DFT results

## BaPdS2 [Cmcm], electrons in the conduction band
r2SCAN+SOC results
remark: The undoped crystal's own electrons and holes change the coefficient by 10 μV/K or more up to 10¹⁹ per cm³ at 600 K and up to 10²⁰ at 900 K, and the second set's often at heavier doping and lower temperature too. Those values hang on the gap, and on giving electrons and holes the same relaxation time. r2SCAN usually makes a gap too narrow. HSE06 gives these bands a gap of 1.19 eV
thermopower at 300 K for a doping level of 1e+18 cm⁻³: -423 uV/K
thermopower at 300 K for a doping level of 1e+19 cm⁻³: -238 uV/K
thermopower at 300 K for a doping level of 1e+20 cm⁻³: -97 uV/K
thermopower at 300 K for a doping level of 1e+21 cm⁻³: -73 uV/K

## HBO2 [P21/c], electrons
HSE06+SOC results
thermopower at 300 K for a doping level of 1e+18 cm⁻³: -421 uV/K
thermopower at 300 K for a doping level of 1e+19 cm⁻³: -229 uV/K
thermopower at 300 K for a doping level of 1e+20 cm⁻³: -79 uV/K
thermopower at 300 K for a doping level of 1e+21 cm⁻³: -37 uV/K

## RbSn2(PO4)3 [R-3], holes
r2SCAN+SOC results
remark: The holes are so heavy that they may hop rather than move in bands, which the calculation assumes
thermopower at 300 K for a doping level of 1e+18 cm⁻³: 787 uV/K
thermopower at 300 K for a doping level of 1e+19 cm⁻³: 589 uV/K
thermopower at 300 K for a doping level of 1e+20 cm⁻³: 390 uV/K
thermopower at 300 K for a doping level of 1e+21 cm⁻³: 188 uV/K

## Sn4GeTe5 [I4], free holes
HSE06+SOC results
thermopower at 300 K for a doping level of 1e+18 cm⁻³: 371 uV/K
thermopower at 300 K for a doping level of 1e+19 cm⁻³: 193 uV/K
thermopower at 300 K for a doping level of 1e+20 cm⁻³: 94 uV/K
thermopower at 300 K for a doping level of 1e+21 cm⁻³: 30 uV/K

## LiHoGe [P-62m], electrons
r2SCAN+SOC results
remark: The undoped crystal's own electrons and holes change the coefficient by 10 μV/K or more up to 10²⁰ per cm³ at 300 K, up to 10²⁰ at 600 K and up to 10²⁰ at 900 K, and the second set's often at heavier doping and lower temperature too. Those values hang on the overlap, and on giving electrons and holes the same relaxation time. r2SCAN can close a real gap. In the DFT code and without spin-orbit coupling, HSE06 gives these bands no gap
thermopower at 300 K for a doping level of 1e+18 cm⁻³: -38 uV/K
thermopower at 300 K for a doping level of 1e+19 cm⁻³: -41 uV/K
thermopower at 300 K for a doping level of 1e+20 cm⁻³: -46 uV/K
thermopower at 300 K for a doping level of 1e+21 cm⁻³: -13 uV/K

## Ba5Sb3F [I4/mcm], holes
HSE06+SOC results
thermopower at 300 K for a doping level of 1e+18 cm⁻³: 392 uV/K
thermopower at 300 K for a doping level of 1e+19 cm⁻³: 205 uV/K
thermopower at 300 K for a doping level of 1e+20 cm⁻³: 76 uV/K
thermopower at 300 K for a doping level of 1e+21 cm⁻³: 22 uV/K

## Cu2GaAlSe4 [I-4], electrons
HSE06+SOC results
thermopower at 300 K for a doping level of 1e+18 cm⁻³: -250 uV/K
thermopower at 300 K for a doping level of 1e+19 cm⁻³: -91 uV/K
thermopower at 300 K for a doping level of 1e+20 cm⁻³: -25 uV/K

## HoAl3 [Pm-3m], electrons in the conduction band
HSE06 results
thermopower at 300 K for a doping level of 1e+18 cm⁻³: 0 uV/K
thermopower at 300 K for a doping level of 1e+19 cm⁻³: 0 uV/K
thermopower at 300 K for a doping level of 1e+20 cm⁻³: 1 uV/K
thermopower at 300 K for a doping level of 1e+21 cm⁻³: 0 uV/K

## Ba2Ag2ZnO2Se2 [Cmce], holes
r2SCAN+SOC results
thermopower at 300 K for a doping level of 1e+18 cm⁻³: 498 uV/K
thermopower at 300 K for a doping level of 1e+19 cm⁻³: 304 uV/K
thermopower at 300 K for a doping level of 1e+20 cm⁻³: 138 uV/K
thermopower at 300 K for a doping level of 1e+21 cm⁻³: 54 uV/K

## tetragonal YNbO4 [I41/a], electrons in the conduction band
HSE06+SOC results
thermopower at 300 K for a doping level of 1e+18 cm⁻³: -730 uV/K
thermopower at 300 K for a doping level of 1e+19 cm⁻³: -532 uV/K
thermopower at 300 K for a doping level of 1e+20 cm⁻³: -333 uV/K
thermopower at 300 K for a doping level of 1e+21 cm⁻³: -138 uV/K

## HgCd3Te4 [I-42m], electrons
HSE06+SOC results
thermopower at 300 K for a doping level of 1e+18 cm⁻³: -174 uV/K
thermopower at 300 K for a doping level of 1e+19 cm⁻³: -55 uV/K

## Cd2ZnTe3 [Cc], free holes
r2SCAN+SOC results
thermopower at 300 K for a doping level of 1e+18 cm⁻³: 465 uV/K
thermopower at 300 K for a doping level of 1e+19 cm⁻³: 271 uV/K
thermopower at 300 K for a doping level of 1e+20 cm⁻³: 106 uV/K
thermopower at 300 K for a doping level of 1e+21 cm⁻³: 32 uV/K

## Bi2S3 [R-3m], electrons in the conduction band
HSE06+SOC results
thermopower at 300 K for a doping level of 1e+18 cm⁻³: -330 uV/K
thermopower at 300 K for a doping level of 1e+19 cm⁻³: -153 uV/K
thermopower at 300 K for a doping level of 1e+20 cm⁻³: -54 uV/K

## CaB12H12 [C2/c], electrons in the conduction band
HSE06+SOC results
thermopower at 300 K for a doping level of 1e+18 cm⁻³: -435 uV/K
thermopower at 300 K for a doping level of 1e+19 cm⁻³: -242 uV/K
thermopower at 300 K for a doping level of 1e+20 cm⁻³: -85 uV/K
thermopower at 300 K for a doping level of 1e+21 cm⁻³: -18 uV/K

## zinc-blende HgSe, free holes
r2SCAN+SOC results
remark: The undoped crystal's own electrons and holes change the coefficient by 10 μV/K or more up to 10¹⁹ per cm³ at 300 K, up to 10²⁰ at 600 K and up to 10²⁰ at 900 K, and the second set's often at heavier doping and lower temperature too. Those values, of which some even have their sign reversed, hang on the overlap, and on giving electrons and holes the same relaxation time. r2SCAN can close a real gap. HSE06 gives these bands no gap
thermopower at 300 K for a doping level of 1e+18 cm⁻³: -37 uV/K
thermopower at 300 K for a doping level of 1e+19 cm⁻³: 83 uV/K
thermopower at 300 K for a doping level of 1e+20 cm⁻³: 117 uV/K
thermopower at 300 K for a doping level of 1e+21 cm⁻³: 48 uV/K

## MgIn2O4 [P4122], holes
r2SCAN+SOC results
thermopower at 300 K for a doping level of 1e+18 cm⁻³: 757 uV/K
thermopower at 300 K for a doping level of 1e+19 cm⁻³: 559 uV/K
thermopower at 300 K for a doping level of 1e+20 cm⁻³: 362 uV/K
thermopower at 300 K for a doping level of 1e+21 cm⁻³: 172 uV/K

## Ca2Nb2O7 [C2/m], electrons in the conduction band
HSE06+SOC results
thermopower at 300 K for a doping level of 1e+18 cm⁻³: -737 uV/K
thermopower at 300 K for a doping level of 1e+19 cm⁻³: -538 uV/K
thermopower at 300 K for a doping level of 1e+20 cm⁻³: -340 uV/K
thermopower at 300 K for a doping level of 1e+21 cm⁻³: -142 uV/K

## double perovskite Ba2YTaO6 [Fm-3m], free holes
r2SCAN+SOC results
thermopower at 300 K for a doping level of 1e+18 cm⁻³: 750 uV/K
thermopower at 300 K for a doping level of 1e+19 cm⁻³: 552 uV/K
thermopower at 300 K for a doping level of 1e+20 cm⁻³: 355 uV/K
thermopower at 300 K for a doping level of 1e+21 cm⁻³: 168 uV/K

## wurtzite-derived Zn3MoN4, free holes
r2SCAN+SOC results
thermopower at 300 K for a doping level of 1e+18 cm⁻³: 555 uV/K
thermopower at 300 K for a doping level of 1e+19 cm⁻³: 358 uV/K
thermopower at 300 K for a doping level of 1e+20 cm⁻³: 176 uV/K
thermopower at 300 K for a doping level of 1e+21 cm⁻³: 80 uV/K

## SrYCuTe3 [Cmcm], electrons in the conduction band
HSE06+SOC results
thermopower at 300 K for a doping level of 1e+18 cm⁻³: -420 uV/K
thermopower at 300 K for a doping level of 1e+19 cm⁻³: -228 uV/K
thermopower at 300 K for a doping level of 1e+20 cm⁻³: -76 uV/K

## 4H-ZnSe [P63mc], free holes
HSE06+SOC results
thermopower at 300 K for a doping level of 1e+18 cm⁻³: 501 uV/K
thermopower at 300 K for a doping level of 1e+19 cm⁻³: 307 uV/K
thermopower at 300 K for a doping level of 1e+20 cm⁻³: 131 uV/K
thermopower at 300 K for a doping level of 1e+21 cm⁻³: 30 uV/K

## HgGa4As4Se [R3m], electrons in the conduction band
HSE06+SOC results
thermopower at 300 K for a doping level of 1e+18 cm⁻³: -150 uV/K
thermopower at 300 K for a doping level of 1e+19 cm⁻³: -45 uV/K

## orthorhombic FeS2, free holes
r2SCAN+SOC results
remark: The undoped crystal's own electrons and holes change the coefficient by 10 μV/K or more up to 10¹⁸ per cm³ at 900 K, and the second set's often at heavier doping and lower temperature too. Those values hang on the gap, and on giving electrons and holes the same relaxation time. r2SCAN usually makes a gap too narrow. HSE06 gives these bands a gap of 2.24 eV
thermopower at 300 K for a doping level of 1e+18 cm⁻³: 598 uV/K
thermopower at 300 K for a doping level of 1e+19 cm⁻³: 402 uV/K
thermopower at 300 K for a doping level of 1e+20 cm⁻³: 224 uV/K
thermopower at 300 K for a doping level of 1e+21 cm⁻³: 134 uV/K

## Ir4Si5 [P21/m], free holes
r2SCAN+SOC results
remark: The undoped crystal's own electrons and holes change the coefficient by 10 μV/K or more up to 10²¹ per cm³ at 300 K, up to 10²¹ at 600 K and up to 10²¹ at 900 K, and the second set's often at heavier doping and lower temperature too. Those values, of which some even have their sign reversed, hang on the overlap, and on giving electrons and holes the same relaxation time. HSE06 gives these bands no gap
thermopower at 300 K for a doping level of 1e+18 cm⁻³: -1 uV/K
thermopower at 300 K for a doping level of 1e+19 cm⁻³: -1 uV/K
thermopower at 300 K for a doping level of 1e+20 cm⁻³: -1 uV/K
thermopower at 300 K for a doping level of 1e+21 cm⁻³: -3 uV/K

## Cd2SiO4 [Fddd], holes
r2SCAN+SOC results
thermopower at 300 K for a doping level of 1e+18 cm⁻³: 708 uV/K
thermopower at 300 K for a doping level of 1e+19 cm⁻³: 511 uV/K
thermopower at 300 K for a doping level of 1e+20 cm⁻³: 323 uV/K
thermopower at 300 K for a doping level of 1e+21 cm⁻³: 180 uV/K

## BiO(NO3) [Aem2], free holes
r2SCAN+SOC results
remark: The holes are so heavy that they may hop rather than move in bands, which the calculation assumes
thermopower at 300 K for a doping level of 1e+18 cm⁻³: 796 uV/K
thermopower at 300 K for a doping level of 1e+19 cm⁻³: 597 uV/K
thermopower at 300 K for a doping level of 1e+20 cm⁻³: 399 uV/K
thermopower at 300 K for a doping level of 1e+21 cm⁻³: 200 uV/K

## BaAu2GeSe2S2 [C2], electrons in the conduction band
r2SCAN+SOC results
remark: The undoped crystal's own electrons and holes change the coefficient by 10 μV/K or more up to 10¹⁸ per cm³ at 900 K, and the second set's often at heavier doping and lower temperature too. Those values hang on the gap, and on giving electrons and holes the same relaxation time. r2SCAN usually makes a gap too narrow. HSE06 gives these bands a gap of 1.38 eV
thermopower at 300 K for a doping level of 1e+18 cm⁻³: -443 uV/K
thermopower at 300 K for a doping level of 1e+19 cm⁻³: -249 uV/K
thermopower at 300 K for a doping level of 1e+20 cm⁻³: -89 uV/K
thermopower at 300 K for a doping level of 1e+21 cm⁻³: -37 uV/K

## Cu4CdZnSn2S8 [P-42m], electrons
r2SCAN+SOC results
remark: The undoped crystal's own electrons and holes change the coefficient by 10 μV/K or more up to 10¹⁸ per cm³ at 600 K and up to 10¹⁹ at 900 K, and the second set's often at heavier doping and lower temperature too. Those values hang on the gap, and on giving electrons and holes the same relaxation time. r2SCAN usually makes a gap too narrow. HSE06 gives these bands a gap of 1.13 eV
thermopower at 300 K for a doping level of 1e+18 cm⁻³: -207 uV/K
thermopower at 300 K for a doping level of 1e+19 cm⁻³: -76 uV/K
thermopower at 300 K for a doping level of 1e+20 cm⁻³: -31 uV/K

## CsGa7 [R-3m], electrons in the conduction band
HSE06+SOC results
thermopower at 300 K for a doping level of 1e+18 cm⁻³: -31 uV/K
thermopower at 300 K for a doping level of 1e+19 cm⁻³: -31 uV/K
thermopower at 300 K for a doping level of 1e+20 cm⁻³: -29 uV/K
thermopower at 300 K for a doping level of 1e+21 cm⁻³: -11 uV/K

## AsSeS [C2/m], electrons in the conduction band
HSE06+SOC results
thermopower at 300 K for a doping level of 1e+18 cm⁻³: -416 uV/K
thermopower at 300 K for a doping level of 1e+19 cm⁻³: -225 uV/K
thermopower at 300 K for a doping level of 1e+20 cm⁻³: -79 uV/K
thermopower at 300 K for a doping level of 1e+21 cm⁻³: -30 uV/K

## TiSn7O16 [Immm], electrons
r2SCAN+SOC results
thermopower at 300 K for a doping level of 1e+18 cm⁻³: -327 uV/K
thermopower at 300 K for a doping level of 1e+19 cm⁻³: -146 uV/K
thermopower at 300 K for a doping level of 1e+20 cm⁻³: -45 uV/K
thermopower at 300 K for a doping level of 1e+21 cm⁻³: -23 uV/K

## BaBi2O5 [Cmcm], electrons in the conduction band
HSE06+SOC results
thermopower at 300 K for a doping level of 1e+18 cm⁻³: -13 uV/K
thermopower at 300 K for a doping level of 1e+19 cm⁻³: -44 uV/K
thermopower at 300 K for a doping level of 1e+20 cm⁻³: -75 uV/K
thermopower at 300 K for a doping level of 1e+21 cm⁻³: -15 uV/K